Computed values

At the r2SCAN level, kesterite Cu2CdGeS4 [#82] shows a hole mass (harmonic mean over directions) of 0.366 m_e.

At the rVV10 level, PtTeCl2 [P21/m] shows a hole mass (harmonic mean over directions) of 1.259 m_e, a shear modulus (Hill average) of 10.91 GPa, a Young's modulus (Hill average) of 28.71 GPa and a Poisson's ratio (Hill average) of 0.316.

According to r2SCAN, Mg5SSeTe3 [#160] has a hole mass (harmonic mean over directions) of 0.564 m_e.

At the TASK level, Zn3WN4 [#121] (remark: doubtful) shows a hole mass (harmonic mean over directions) of 0.859 m_e.

According to r2SCAN, Mg2Hg2ZnS5 [I-4m2] has a hole mass (harmonic mean over directions) of 0.465 m_e.

At the r2SCAN+D4 level, Ga4AlP5 [#44] shows a hole mass (harmonic mean over directions) of 0.253 m_e.

According to vdW-DF2, MgCd3Zn2Se6 [#1] has a hole mass (harmonic mean over directions) of 0.159 m_e and an energy of mixing from Mg2ZnSe3 and Cd2ZnSe3 in the Cc structure of 2.122 meV/atom.

At the r2SCAN level, BeZn3STe3 [R3m] shows a hole mass (harmonic mean over directions) of 0.274 m_e.

At the mBEEF level, Li2BeS2 [#72] (remark: doubtful) shows a hole mass (harmonic mean over directions) of 0.884 m_e.

At the TASK level, Ba2MgS2I2 [#139] shows a hole mass (harmonic mean over directions) of 0.869 m_e.

At the r2SCAN level, BaZrAs2O8 [#147] (remark: doubtful) shows a hole mass (harmonic mean over directions) of 2.203 m_e.

According to PBEsol, MgCd2SSe2 [#36] has a hole mass (harmonic mean over directions) of 0.381 m_e, a shear modulus (Hill average) of 15.54 GPa, a Young's modulus (Hill average) of 42.49 GPa, a Poisson's ratio (Hill average) of 0.367, a longitudinal speed of sound in a polycrystal of 3.991 km/s and a transverse speed of sound in a polycrystal of 1.830 km/s.